First-principles data

Task: estimate the r2SCAN on r2SCAN+rVV10 geometries result for a Ta atom (bonded to 5 F, and to O of the surface) of intact adsorbed TaF5 on α-cristobalite SiO2 (101) with silanol number α_OH = 4.9 nm⁻² (single silanols) (adsorbed at a surface density of 0.61 × 10¹⁴ per cm²).
Answer: Bader charge of Ta (ground state) 3.14 e

Q: What does B2GP-PLYP-D3(BJ)//ωB97X-D3(BJ) give for the gas-phase ion-pair formation e⁻ + AlH2(iPr) → AlH(iPr)⁺ + H⁻ + e⁻ (remark: not checked against measurements)?
A: The thermochemical threshold energy at 0 K is 9.36 eV.

Task: estimate the RPBE result for Zn at the Ir Σ11 (113) symmetric tilt GB with [1-10] tilt axis (fcc) (area per solute atom of 0.86 nm²) (remark: only its sign in r2SCAN was checked against measurements).
Answer: Rice-Wang change in the work of separation per solute atom (negative if embrittling) (solute left where the cleavage finds it) -0.75 eV

Q: What does PBE0-D3(BJ)//ωB97X-D3(BJ) give for the gas-phase dissociation Rh(NH2)(chd) → Rh(chd) + NH2 (chd: 1,3-cyclohexadiene) (remark: not checked against measurements)?
A: The bond dissociation energy at 0 K is 3.51 eV.

Q: What does HSE06 give for a F–vacancy defect pair (F_O–Vac_Sn) in rutile SnO2 (P42/mnm, tetragonal) (charge -2, spin 1/2, about C1 symmetry, nucleus: Sn with 6 O at 2.06 to 2.08 Å, 3.57 Å from the atom with the most spin) (remark: the isotropic part lacks core polarization)?
A: The principal ¹¹⁹Sn hyperfine value (smallest in size) is 22.1 MHz, the principal ¹¹⁹Sn hyperfine value (middle in size) is 24.1 MHz and the principal ¹¹⁹Sn hyperfine value (largest in size) is 25.3 MHz.

Q: What does rev-vdW-DF2 give for SiI4 adsorbed on Si-terminated CoSi2(111)?
A: The longest I-Si bond length within the adsorbate is 2.47 Å.

Task: estimate the LDA result for P42/nmc tetragonal HfO2:(Y,F), Y on 12.5% of cation sites, F on 6.25% of anion sites (zero pressure, one Hf28Y4O60F4 SQS) (remark: not checked against measurements; the tetragonal cell is distorted, and is tetragonal only on average).
Answer: shortest edge of the pseudocubic cell 5.051 Å, middle edge of the pseudocubic cell 5.053 Å and longest edge of the pseudocubic cell 5.150 Å

Q: What does RPBE ΔSCF on r2SCAN+rVV10 geometries give for a Se atom (bonded to 2 H, and to Ru of the surface) of intact adsorbed H2Se on Ru(0001) with one hcp-bound O atom per four top-layer Ru atoms (2×2 periodicity) (adsorbed at a surface density of 0.99 × 10¹⁴ per cm²) (remark: not checked against measurements; at best metastable, as a reacted form is lower)?
A: The core-level Se 3d5/2 binding-energy shift (relative to Se bonded to 2 H in gaseous H2Se, after adding the adsorbate-free surface's work function) is -1.42 eV.